First-principles data

* the reaction Ru(acac)3* → Ru(CH3C(O)CHC(CH2)O)(acac)2* + H* on Ru(0001) precovered with 1.3 acac per nm², 1.59 nm² cell, acac: acetylacetonate: harmonic transition-state theory on optB88-vdW//rev-vdW-DF2 (remark: the same calculation in rev-vdW-DF2 missed its lab check on clean surfaces' barriers; may be too fast, as any rise to the separated fragments isn't counted) log10 of the forward rate constant in s⁻¹ (200 °C) 12.2, log10 of the forward rate constant in s⁻¹ (300 °C) 12.3, log10 of the forward rate constant in s⁻¹ (400 °C) 12.4
* MoO(CH$_2$CHCH$_2$)* → Mo(CH$_2$CHCH$_2$)* + O* on Mo(321): harmonic transition-state theory on RPBE//rev-vdW-DF2 log10 of the forward rate constant in s⁻¹ (200 °C) 6.3, log10 of the forward rate constant in s⁻¹ (300 °C) 7.5, log10 of the forward rate constant in s⁻¹ (400 °C) 8.3, log10 of the backward rate constant in s⁻¹ (300 °C, per site at unit coverages) 5.6